{"compound": "Al₃AuHf₂", "space_group": "#166", "system": "under biaxial strain of +1.2% in the (112̄0) plane", "method": "DFT-LDA", "mean density of states in a window of roughly ±0.2 eV centred on EF [states/eV per atom]": 0.692, "energy relative to the unstrained structure [meV/atom]": 4.550, "average in-plane stress (tensile positive) [GPa]": 3.599}
{"compound": "AlInN₃Sc", "space_group": "#156", "method": "PET-OMat-S (machine-learned potential)", "bulk elastic modulus [GPa]": 192}
{"compound": "Ge2Bi3SbTe8", "system": "sheet", "method": "HSE06@PBE", "conduction band minimum below the vacuum level [eV]": 3.92}
{"compound": "CoNiRu₂Si₈", "space_group": "#12", "system": "+2% equibiaxial strain in (001), other strain components zero", "method": "DFT-LDA", "mean density of states in a window of roughly ±0.4 eV centred on EF [states/eV per atom]": 0.265}